DFT results

r2SCAN+U+rVV10 gives Ca2O6TiW (#14) a D_calc of 5.87 g/cc and a signed distance to the hull of all other phases (positive above) of 39 meV atom⁻¹.

DFT-r2SCAN predicts that MoN3Y (#15) has an elongation of the equilibrium crystal habit of 1.2, a flatness of the equilibrium crystal shape of 1.256, a fractional area of the dominant set of symmetry-equivalent faces on the Wulff polyhedron of 38 %, a Wulff-shape surface energy Σγ_hkl A_hkl/ΣA_hkl of 1.32 J/m², a formation energy at a particle size of 5 nm of -0.953 eV atom⁻¹ and a sphericity of the Wulff shape of 0.90.

DFT-PBEsol gives MgOSc2 (#166) a D_calc of 3.21 g/cc, a signed distance to the hull of all other phases (positive above) of 26 meV atom⁻¹ and a DOS at the Fermi level of 0.65 per eV per atom.

r2SCAN+rVV10 gives Ca2Cl7Cs3 (#139) a magnetic moment per atom of 0.0 μB/atom.

DFT (LDA) gives KTe10Zr5 (#2) an atomic volume of 35 Å^3/atom.

DFT-r2SCAN gives the (310) surface plane of N5Y4Zr (#87) a surface energy σ of 1.2 J/m².

DFT-HSE06 gives Ge7O32WZr8 (#82) a calculated bandgap energy of 2.1 eV.

r2SCAN+rVV10 gives Ag3TeS (P-1) a D_calc of 7.36 g/cc, a signed distance to the hull of all other phases (positive above) of 57 meV atom⁻¹, a crystal binding energy relative to isolated atoms of 3.05 eV atom⁻¹ and a DOS at the Fermi level of 0.33 per eV per atom.

DFT-r2SCAN gives manganese distannide (#140) a D_calc of 7.68 g/cc, a crystal binding energy relative to isolated atoms of 3.23 eV atom⁻¹ and a DOS at the Fermi level of 0.36 per eV per atom.

r2SCAN with independent particles and HSE06's gap, at long wavelengths predicts that CdMg4Te5 (#82) (gap: HSE06, wavelength: 589, thickness: 500) has a zero-frequency IPA refractive index n(0) of 2.34 and a long-wavelength birefringence in the independent-particle approximation of 0.000.

DFT-r2SCAN predicts that GeLaNRu2 (#63) has an enthalpy of formation of -0.7 eV atom⁻¹.

DFT-HSE06 predicts that Cu4O32SeW7Y4 (#1) has an atomic volume of 12 Å^3/atom.

optB86b-vdW gives Ba2GaNi2 (#166) an enthalpy of formation of -0.3 eV atom⁻¹.

DFT-r2SCAN predicts that C4Ta3Zr (#139) has an atomic volume of 12 Å^3/atom.

DFT-r2SCAN gives Hf2TaC3 (C2/m) a D_calc of 13.28 g/cc, a signed distance to the hull of all other phases (positive above) of -2 meV atom⁻¹, a crystal binding energy relative to isolated atoms of 8.25 eV atom⁻¹ and a DOS at the Fermi level of 0.21 per eV per atom.

DFT-PBEsol gives Al2Ge2Sc (#164) an enthalpy of formation of -0.4 eV atom⁻¹.